formula & space group & theory & density of electronic states g(E) within roughly 0.2 eV on either side of the Fermi level [states/eV per atom] \\
\hline
Ca$_3$MgGe$_6$ & Pm & PBEsol & 0.160 \\